First-principles data

lanthanum titanium tantalum oxide (LaTiTaO6) (space group P312, trigonal), (11-20) surface, d_slab = 7.9 Å
functional: DFT (PBE)
specific surface energy: 1.1 J/m²